cubic ZrOS was studied in r2SCAN (remark: signs depend on the cell's orientation), where its r41^ion equals -1.06 pm/V.